Simulation summary

Compound  Space group  System  Method  Remark  Result
C dangling bond with three Si neighbors and an added O atom near the polar 4H-SiC/SiO2 interface  -  depth 1.0 Å in the 4H-SiC, SiO2 on C-face (000-1), interface 2  HISS  one site in one model; the site was built around H, so may be tight; a lower structure may be missing; not checked against measurements  binding energy E_b referenced to an isolated O atom, positive for a bound state, with the defect charge unchanged at +1 4.33 eV; binding energy E_b referenced to an isolated O atom, positive for a bound state, with the defect charge unchanged at 0 3.46 eV; E_b(O) (free-atom reference, E_F = E_V of 4H-SiC, positive if bound) 4.17 eV; O removal energy referenced to the free atom at E_F = (E_c + E_v)/2 of 4H-SiC (positive if bound) 3.46 eV
one Zr atom on free-standing monolayer 1T-HfSe2 with one Se vacancy in the upper face  -  -  rev-vdW-DF2 on r²SCAN+rVV10 geometries  not checked against measurements; may not be converged; a trap on the path costs more to leave; from below, a trap on the path costs more to leave; assumes that the spin changes freely  penetration barrier from above, relative to the landing site 1.46 eV; energy barrier for penetration through the sheet from below, measured from the landing site 1.65 eV
gaseous GeHF3  -  name: trifluorogermane  binary-encounter-Bethe (BEB) theory on G0W0 levels//ωB97X-D3(BJ)  not checked against measurements  electron-impact ionisation rate coefficient for Maxwellian electrons at kT = 2 eV 1.5e-17 m³/s; electron-impact ionisation rate coefficient for Maxwellian electrons at kT = 3 eV 2.8e-16 m³/s; electron-impact ionisation rate coefficient for Maxwellian electrons at kT = 5 eV 3.4e-15 m³/s; electron-impact ionisation rate coefficient for Maxwellian electrons at kT = 10 eV 2.7e-14 m³/s
monoclinic zirconium dioxide  -  Al–H defect pair (Al_Zr–H_i), charge -1, spin 1/2, about C1 symmetry, nucleus: O with 4 Zr at 2.16 to 2.28 Å, 2.18 Å from the atom with the most spin  PBEsol on HSE06 geometries  this charge is never the stable one; the sign means little, as η is near 1  oxygen-17 quadrupole coupling constant (QCC) 0.40 MHz
substitutional N on an O site near the amorphous SiO2/amorphous InGaZnO4 interface  -  distance from interface 1 into the amorphous InGaZnO4: 3.0 Å  hybrid DFT (HSE06)  one site in one model; one charge is only metastable; the glass itself may hold the carrier; includes a wider rearrangement of the stack; an unsure charge correction; this method missed its lab check  +5/+4 CTL referenced to the VBM of amorphous InGaZnO4 3.23 eV
gas-phase protolysis Pt(MeCp)(CH3)3 + CH3CH2OH → Pt(CH3CH2O)(MeCp)(CH3)2 + CH4  -  -  transition-state theory with Eckart tunneling on r²SCAN-D4//ωB97X-D3(BJ)  the same calculation in ωB97M-V missed its lab check on rates  decadic logarithm of the reaction rate constant in cm³ per molecule per second at 100 °C in the high-pressure limit -34.7; decadic logarithm of the reaction rate constant in cm³ per molecule per second at 200 °C in the high-pressure limit -30.7; decadic logarithm of the reaction rate constant in cm³ per molecule per second at 300 °C in the high-pressure limit -28.0; decadic logarithm of the reaction rate constant in cm³ per molecule per second at 400 °C in the high-pressure limit -26.0
clean Ge(100)-p(2×2) with buckled dimers  -  surface Ge atom (bonded to 3 Ge, and to Hf of the adsorbate; 0.2 Å below the adsorbate-free surface's top heavy atom; one of 2 alike) beside intact adsorbed Hf(NMe2)4, surface coverage 0.78 nm⁻²  HSE06 ΔSCF on r²SCAN+rVV10 geometries  its lab check passed, but had no case like this; a 3p hole stands in for the 3d one  E_B(Ge 3d5/2) (adsorbate-free surface E_vac = 0, calibrated to one experimental line) 33.28 eV; Ge 3d5/2 chemical shift referenced to the substrate's own Ge 3d5/2 line -0.55 eV
reaction Ni(CO)4* → Ni(CO)3* + CO* on Ni-terminated δ-Ni2Si(100) (axes b < a < c) precovered with 22.9 Ni per nm²  -  surface cell area 1.05 nm²  harmonic transition-state theory on rev-vdW-DF2  this method missed its lab check on clean surfaces' barriers; may be too fast, as any rise to the separated fragments isn't counted  log10 of the reactive sticking probability at 300 °C 0.0
β-silicon nitride  -  Hg incorporated on the Si sublattice, charge -3, spin 1/2, about Cs symmetry, nucleus: N with 3 Si at 1.74 to 1.76 Å, 3.15 Å from the atom with the most spin  hybrid DFT (HSE06)  this charge is never the stable one  isotropic ¹⁴N hfcc 6.32 MHz; dipolar hyperfine coupling T of ¹⁴N (A∥ = A_iso + 2T) 2.05 MHz; ¹⁴N nuclear quadrupole coupling constant -2.50 MHz; EFG asymmetry parameter η 0.02; site spin magnetisation (Voronoi-cell integration) 0.052 electrons; PAW-sphere s spin population of the atom 0.002 electrons
vitreous Ta2O5  -  one Ne atom, min.-energy site, 1 cell, d(center–nearest atom) = 2.82 Å in pristine glass, min. contact d(Ne···O) = 2.83 Å  r²SCAN on r²SCAN+rVV10 geometries  not checked against measurements; a learned potential made the glass  binding energy of the dissolved species in the host (free gas as zero, negative if bound) -0.03 eV
GaN(10-10), with one NH2 on each top Ga and one H on each top N  -  band of the bend of NH bonded to Ga and Hf (one mode per cell) at the reacting site after the step N-H* + HfCl4 → N-HfCl3* + HCl, 1.0 nm² cell  rev-vdW-DF2  not checked against measurements; the product may have lower forms  infrared intensity per cell for polarization perpendicular to the surface 29 km/mol
tungsten impurity occupying the titanium site at a head-to-tail 90° domain wall parallel to (101) in the tetragonal phase of PbTiO3  -  defect charge +2, position (0.5, 0.5, 0.5) in the cell of the nonpolar reference structure, wall area per defect 89 Å²  r²SCAN on r²SCAN+rVV10 geometries  not checked against measurements; the periodic cell distorts the wall's potential step; uncorrected for its images' field, which can attract the wall  energy of attraction between the defect and the domain wall (negative if they repel) 0.108 eV; abs(E_domain 1 − E_domain 2) of the defect 0.000 eV
alpha-aluminum oxide  -  Hf incorporated on the Al sublattice, q = -1, n_def = 1 × 10²⁰ cm⁻³, no scattering by free carriers  r²SCAN + T-matrix and Boltzmann transport  this method missed its lab check on dopants that give free carriers; the defect's scattering is probably a little low  average defect scattering rate of 2 THz phonons from the force-constant difference alone 1.6 ns⁻¹; average defect scattering rate of 3 THz phonons from the force-constant difference alone 9.4 ns⁻¹; average defect scattering rate of 4 THz phonons from the force-constant difference alone 39 ns⁻¹; average defect scattering rate of 6 THz phonons from the force-constant difference alone 250 ns⁻¹; average defect scattering rate of 8 THz phonons from the force-constant difference alone 170 ns⁻¹; average defect scattering rate of 12 THz phonons from the force-constant difference alone 190 ns⁻¹
otherwise H-covered Ge(001) with a (2×1) reconstruction  -  reaction Ga(CH3)3(g) → Ga(CH3)2* + CH3* (dissociative adsorption; Ga(CH3)2 goes to the Ge atom and CH3 to the Sn atom) at neighbouring atoms of two dimers in one row (bare Ge and bare Sn), 2.56 nm² surface cell  r²SCAN+rVV10  -  product-state bond length of the newly formed Ga–Ge bond 2.44 angstrom; product-state bond length of the newly formed C–Sn bond 2.17 angstrom
Zn2SnO4  P4122  interstitial Ti  DFT (r2SCAN)  the spin is unsure; a lower state may be missing; the guest may have taken a host atom's site  number of unpaired electrons (q = +4) 0.0
gaseous BCl2(NEtMe)  -  name: dichloro(ethylmethylamino)borane  G0W0@ωB97X-D3(BJ)//ωB97X-D3(BJ)  -  IE of occupied level 1, numbered from the top with degenerate levels merged 9.8 eV; IE of occupied level 2, numbered from the top with degenerate levels merged 11.2 eV; IE of occupied level 3, numbered from the top with degenerate levels merged 11.7 eV; IE of occupied level 4, numbered from the top with degenerate levels merged 12.1 eV; IE of occupied level 5, numbered from the top with degenerate levels merged 12.8 eV; IE of occupied level 6, numbered from the top with degenerate levels merged 13.1 eV
diamond (carbon)  -  Sn–C defect pair (Sn_C–C_i), charge -2, Cs symmetry, local vibrational mode: the 2nd highest of 6 found about its light atoms  HSE06 at r²SCAN's lattice  the defect has a further local mode, which wasn't calculated  ν_harm 1668 cm⁻¹
bare Rh(111)  -  C atom (in CH3N; bonded to 3 H and N) of the adsorbed product of the step NMe2* → NMe* + CH3* (earlier: NMe2 is adsorbed alone), coverage 1.01 per nm²  r²SCAN ΔSCF on r²SCAN+rVV10 geometries  its lab check passed, but had no case like this; the product may have lower forms  C 1s BE (vs. E_F, one-point calibration to experiment) 285.21 eV
Cr segregant at the Al-terminated Rh(111)/α-Al2O3(0001) coincidence interface  -  A = 0.75 nm² per solute, coincidence lattice of 3:1 surface meshes, azimuthal rotation 30°, Al2O3 strained by -2.2% and -2.2%  DFT (r2SCAN)  not checked against measurements; an idealized interface, with no sites tried inside the Al2O3; the cell's two interfaces act on each other across the thin layer; the host has moments that may be an artifact  impurity segregation energy from substitutional solution in bulk rhodium, energetically most favourable site (negative if bound) -0.28 eV
H at an interstitial site near the interface between (001)-oriented silicon and its SiO2 overlayer in model 2  -  1.2 Å into the Si from interface 1, bonded to 2 Si at charge +1, bonded to 1 O at charge -1  hybrid DFT (HSE06)  one site in one model; the H stays a proton, with its electrons on the stack's own atoms; this method missed its lab check; includes rebonding  optical (vertical) transition level ε_opt(0→-1) above the valence band edge of Si 1.33 eV; reorganisation energy released in charge state -1 after vertical charge transition from 0 0.50 eV; optical (vertical) transition level ε_opt(-1→0) above the valence band edge of Si 0.37 eV; reorganisation energy released in charge state 0 after vertical charge transition from -1 0.46 eV; configuration coordinate displacement ΔQ for the 0/-1 transition 8.1 amu^½ Å
amorphous multicomponent oxide with In, Ga and Zn cations in a mole ratio of 3:1:1  -  O atom (bonded to 2 In and 1 Ga; 1.84 Å from the defect) at interstitial H (charge +1; as a hydroxyl; nearest metals Zn at 2.3 Å, In at 2.6 Å, In at 2.6 Å, In at 2.6 Å and In at 3.0 Å)  HSE06 on r²SCAN geometries  such values missed their lab check; a learned potential made the glass; the structure isn't a minimum in HSE06; includes a lasting rearrangement of the glass  oxygen-17 quadrupolar coupling C_Q 3.94 MHz
intermediate of the gas-phase ligand exchange Ir(acac)(cod) + Al(CH3)2Cl → Ir(cod)Cl + Al(acac)(CH3)2  -  singlet, with both the old and the new bonds; acac: acetylacetonate, cod: 1,5-cyclooctadiene  ωB97X-D3(BJ)  -  S_rel (298 K, 1 bar, separated reactants as zero) -181.4 J/(mol K); overall charge on the first reactant's atoms by Hirshfeld (stockholder) partitioning 0.13 e
amorphous SiO2 with 4.1 F atoms/nm²  -  surface Si atom (bonded to 4 O, and to N of the adsorbate; 1.2 Å below the adsorbate-free surface's top heavy atom) beside intact adsorbed Hf(NEt2)4, surface coverage 0.69 nm⁻²  r²SCAN on r²SCAN+rVV10 geometries  one small patch, and a learned potential made the glass; the surface is metastable, as it has a lower form  ground-state QTAIM charge of Si 3.20 e; QTAIM charge of Si in the presence of the core hole, including the hole's charge 3.24 e
gaseous CaI2  -  name: calcium diiodide  G0W0@ωB97X-D3(BJ)//ωB97X-D3(BJ)  -  IE of occupied level 1, numbered from the top with degenerate levels merged 9.6 eV